r2SCAN+U, scaled to measurement run on rosiaite-type calcium metaantimonate finished: Mn²⁺ emission energy (r2SCAN+U) = 2.48 eV
r2SCAN+rVV10 run on Hf3SnO8 (P-1) finished: volume per atom = 12 Å^3/atom
r²SCAN run on TiTaRu2 (Fm-3m) finished: bulk elastic modulus = 252 GPa
r²SCAN run on ScNiSn (Pnma), (101) face finished: r²SCAN ΔE_ads(O) = -2.20 eV, r²SCAN ΔE_ads(C) = 1.86 eV, r²SCAN adsorption energy difference ΔE_C* − ΔE_O* = 4.06 eV
r²SCAN run on BaAl2Si2 (I4/mmm) finished: crystallographic density D_x = 3.57 g/cm^3, energy relative to competing phases = 12 meV per atom, E_coh per atom = 4.07 eV per atom, D(E_F) = 0.19 per eV per atom
r2SCAN+rVV10 run on Pr5AgSn3 (P63/mcm), (10-11) face finished: specific surface energy = 1.1 J/m²
PET-MAD, on structures that it relaxed and DFT didn't run on auricupride (Cu3Au), (111) face (remark: on (111), next to Cu) finished: H2O dissociation final-state energy E_FS (adjacent fragments, ML potential energies and geometries) = -0.54 eV
r²SCAN run on ordered Mg0.5Zn0.5SnAsP (C2) finished: crystallographic density D_x = 4.46 g/cm^3, energy relative to competing phases = 15 meV per atom, E_coh per atom = 3.09 eV per atom
r2SCAN+rVV10 run on C5H9ON (P21/c) finished: formation enthalpy = -0.3 eV per atom
HSEsol run on CaAgO2 (C2/m) finished: magnetic moment per atom = 0.0 μB/atom
r²SCAN run on CaLaAlO4 (P212121) finished: crystallographic density D_x = 4.34 g/cm^3, energy relative to competing phases = 85 meV per atom, E_coh per atom = 6.41 eV per atom
r²SCAN run on La2Rh6B (Fm-3m) finished: volume per atom = 16 Å^3/atom